Computed values

Crystal	System	Functional	Remark	Relaxation volume ΔV_rel [Å^3]
Mo (molybdenum)	Ge–vacancy pair (Ge_Mo–V_Mo), most stable configuration on the diffusion path	RPBE	the same calculation in PBEsol missed its lab check	-6.9